## orthorhombic ordered In<sub>1.5</sub>Ga<sub>0.5</sub>NAs (No. 38), neutral indium monovacancy (V<sub>In</sub>) (site 1 of 2), pure-element reservoirs, 32-atom supercell
GGA-PBEsol results
formation energy: 2.2 eV

## triclinic BiSb<sub>2</sub>GaTe<sub>6</sub> (No. 1), neutral antimony monovacancy (V<sub>Sb</sub>) (site 1 of 2), pure-element reservoirs, 30-atom supercell
rVV10 results
formation energy: 1.3 eV

## orthorhombic MgZnHfO<sub>4</sub> (No. 74), neutral antisite zinc on the hafnium sublattice (Zn<sub>Hf</sub>), pure-element reservoirs, 28-atom supercell
SCAN+rVV10 results
remark: doubtful: it includes the strain energy of another functional's geometry
formation energy: 10.1 eV

## Y6Se2S3 (P-1), neutral Se-on-Y antisite (next to 3 S and 3 Se), 33-atom cell, from the pure elements
DFT-LDA results
remark: doubtful: it includes the strain energy of another functional's geometry
formation energy: 2.8 eV

## tetragonal Fe<sub>2</sub>ZnAl (No. 123), neutral zinc monovacancy (V<sub>Zn</sub>), pure-element reservoirs, 32-atom supercell
r²SCAN+rVV10 results
remark: doubtful: it includes the strain energy of another functional's geometry
formation energy: 1.6 eV

## Ti3WAl2C2 (P3m1), neutral W-on-Al antisite (next to 6 Al and 6 Ti), 32-atom cell, from the pure elements
GGA-PBEsol results
formation energy: 2.2 eV

## trigonal La<sub>3</sub>FeAl<sub>3</sub>Si<sub>2</sub> (No. 157), neutral aluminum monovacancy (V<sub>Al</sub>), pure-element reservoirs, 27-atom supercell
GGA-PBEsol results
formation energy: 1.7 eV

## tetragonal Pd<sub>4</sub>Au<sub>3</sub>Al (No. 139), neutral antisite aluminum on the gold sublattice (Al<sub>Au</sub>) (next to 4 Al and 8 Pd), pure-element reservoirs, 32-atom supercell
PET-OMAD-S (machine-learned potential) results
formation energy: -2.2 eV

## tetragonal LaAg<sub>2</sub>Sn<sub>2</sub> (No. 139), neutral tin monovacancy (V<sub>Sn</sub>), pure-element reservoirs, 25-atom supercell
GGA-PBEsol results
formation energy: 1.3 eV

## rhombohedral cadmium(II) sulfide (No. 160), neutral interstitial oxygen (O<sub>i</sub>), 40-atom supercell, S-rich conditions
r²SCAN results
formation energy: 0.2 eV

## orthorhombic elemental iodine (No. 63), neutral monovacancy (V<sub>I</sub>) (site 2 of 2), pure-element reservoirs, 32-atom supercell
r²SCAN+D3(BJ) results
formation energy: 1.0 eV

## trigonal KAgSiF<sub>6</sub> (No. 149), neutral interstitial oxygen (O<sub>i</sub>), pure-element reservoirs, 27-atom supercell
HSE results
remark: doubtful: it includes the strain energy of another functional's geometry
formation energy: 3.0 eV

## rhombohedral Hf<sub>3</sub>Ti<sub>2</sub>C<sub>2</sub>N<sub>3</sub> (No. 166), neutral antisite titanium on the hafnium sublattice (Ti<sub>Hf</sub>) (next to 6 N), pure-element reservoirs, 40-atom supercell
GGA-PBEsol results
formation energy: 0.1 eV

## Nb6PtGe (Pm-3), neutral Nb-on-Ge antisite, 32-atom cell, from the pure elements
r²SCAN results
formation energy: 0.5 eV

## rhombohedral Cd<sub>5</sub>Zn<sub>2</sub>Se<sub>3</sub>Te<sub>4</sub> (No. 160), neutral cadmium monovacancy (V<sub>Cd</sub>) (site 1 of 5), pure-element reservoirs, 42-atom supercell
HSE results
remark: doubtful: it includes the strain energy of another functional's geometry
formation energy: 4.3 eV

## PbCd7S8 (Amm2), neutral Cd vacancy (site 2 of 4), 32-atom cell, from the pure elements
HSE results
remark: doubtful: it includes the strain energy of another functional's geometry
formation energy: 3.4 eV

## orthorhombic Cu<sub>2</sub>GeSeTe<sub>2</sub> (No. 36), neutral selenium monovacancy (V<sub>Se</sub>), pure-element reservoirs, 36-atom supercell
r²SCAN+SOC results
remark: doubtful: it includes the strain energy of another functional's geometry
formation energy: 1.5 eV

## orthorhombic AgSn<sub>5</sub> (No. 69), neutral tin monovacancy (V<sub>Sn</sub>) (site 2 of 3), 24-atom supercell, Sn-rich conditions
PET-OMAD-S (machine-learned potential) results
remark: doubtful: it relaxed to a cell whose proportions differ from the given one's by over 8%
formation energy: 0.6 eV

## rhombohedral Sc<sub>6</sub>NbO<sub>12</sub> (No. 148), neutral interstitial hydrogen (H<sub>i</sub>), pure-element reservoirs, 38-atom supercell
HSE results
remark: doubtful: it includes the strain energy of another functional's geometry
formation energy: -3.0 eV

## tetragonal V<sub>2</sub>MoFe (No. 123), neutral antisite vanadium on the iron sublattice, pure-element reservoirs, 32-atom supercell
MACE-MPA-0 (machine-learned potential) results
formation energy: 0.0 eV

## trigonal ZrWMo<sub>2</sub>S<sub>8</sub> (No. 156), neutral sulfur monovacancy (V<sub>S</sub>) (site 4 of 8), pure-element reservoirs, 36-atom supercell
r²SCAN+SOC results
remark: doubtful: it includes the strain energy of another functional's geometry
formation energy: 3.3 eV

## monoclinic Sc<sub>8</sub>C<sub>5</sub> (No. 12), neutral scandium monovacancy (V<sub>Sc</sub>) (site 3 of 3), 26-atom supercell, Sc-rich conditions
r²SCAN results
formation energy: 4.4 eV

## monoclinic FeIr<sub>2</sub> (No. 11), neutral iron monovacancy (V<sub>Fe</sub>), 24-atom supercell, Ir-rich conditions
GGA-PBEsol results
formation energy: 2.1 eV

## triclinic Sn<sub>5</sub>Ge<sub>3</sub>Si<sub>4</sub> (No. 1), neutral silicon monovacancy (V<sub>Si</sub>) (next to 1 Si and 3 Sn), pure-element reservoirs, 24-atom supercell
GGA-PBEsol results
remark: doubtful
formation energy: 1.1 eV

## tetragonal FeAlSi (No. 107), neutral silicon monovacancy (V<sub>Si</sub>), pure-element reservoirs, 27-atom supercell
GGA-PBEsol results
formation energy: 0.0 eV

## tetragonal Mg<sub>2</sub>ScPd<sub>3</sub> (No. 123), neutral palladium monovacancy (V<sub>Pd</sub>) (next to 4 Mg, 6 Pd and 4 Sc), pure-element reservoirs, 24-atom supercell
HSE results
remark: doubtful: it includes the strain energy of another functional's geometry
formation energy: 2.3 eV

## Rb2KNbO4 (I-42m), neutral Rb-on-K antisite, 32-atom cell, from the pure elements
r²SCAN results
formation energy: 0.0 eV

## tetragonal ordered Hg<sub>0.75</sub>Zn<sub>0.25</sub>Se (No. 121), neutral selenium monovacancy (V<sub>Se</sub>), pure-element reservoirs, 32-atom supercell
HSE results
remark: doubtful: it includes the strain energy of another functional's geometry
formation energy: 1.8 eV

## triclinic MgCd<sub>5</sub>S<sub>2</sub>Te<sub>4</sub> (No. 1), neutral antisite magnesium on the cadmium sublattice (Mg<sub>Cd</sub>) (site 3 of 5), pure-element reservoirs, 24-atom supercell
GGA-PBEsol results
formation energy: -1.1 eV

## rhombohedral Cu<sub>2</sub>Ti<sub>3</sub>CrS<sub>8</sub> (No. 166), neutral antisite chromium on the titanium sublattice (Cr<sub>Ti</sub>), pure-element reservoirs, 28-atom supercell
PET-OMat-S (machine-learned potential) results
remark: not the ground state
formation energy: 1.7 eV

## hexagonal ScAuAl (No. 190), neutral aluminum monovacancy (V<sub>Al</sub>), pure-element reservoirs, 36-atom supercell
vdW-DF3-opt2 results
remark: doubtful: it includes the strain energy of another functional's geometry
formation energy: 2.1 eV

## monoclinic Ga<sub>5</sub>AlN<sub>6</sub> (No. 6), neutral gallium monovacancy (V<sub>Ga</sub>) (site 1 of 5), pure-element reservoirs, 24-atom supercell
HSE results
formation energy: 7.5 eV